Computed values

| Formula | Symmetry | Case | Functional | Result |
|---|---|---|---|---|
| AlAg₂MgBa | I4̄m2 | +0.5% uniaxial strain along [110] | r2SCAN | cell volume per atom 25.0 Å³ per atom |
| BaGe₇P₁₀ | P1 | - | PET-MAD-S 1.6+D3(BJ) (machine-learned potential) | lowest zone-center optical phonon frequency (negative if imaginary) 54.26 1/cm |